Within HSE06, Hg on the Mg site in cubic MgO (magnesium oxide) [#225] (charge +1, spin 1/2, about D4h symmetry, nucleus: Hg with 6 O at 2.17 to 2.29 Å, part of the defect and with the most spin) (remark: the isotropic part lacks core polarization) is found to have an isotropic ¹⁹⁹Hg hyperfine coupling a of -1880 MHz and an axial ¹⁹⁹Hg hyperfine coupling b (A∥ = a + 2b) of -138 MHz.
Within HSE06, Hg on Ge's site in diamond-cubic Ge [Fd-3m] (at the measured lattice, charge 0, spin 1, about C3v symmetry, nucleus: Hg with 4 Ge at 2.50 to 2.57 Å, part of the defect and with the most spin) (remark: the ground state is unsure; probably depends on the cell's size; sensitive to the k-mesh; rough, as it's sensitive to the k-mesh; the isotropic part lacks core polarization) is found to have an isotropic ¹⁹⁹Hg hyperfine coupling a of -360 MHz and an axial ¹⁹⁹Hg hyperfine coupling b (A∥ = a + 2b) of -59.0 MHz.
Within HSE06, Hg on the Ti site in rutile TiO2 [#136] (charge -1, spin 1/2, about Ci symmetry, nucleus: Hg with 6 O at 2.11 to 2.31 Å, part of the defect and with the most spin) (remark: this charge is never the stable one; the isotropic part lacks core polarization) is found to have an isotropic ¹⁹⁹Hg hyperfine coupling a of -1482 MHz and an axial ¹⁹⁹Hg hyperfine coupling b (A∥ = a + 2b) of -135 MHz.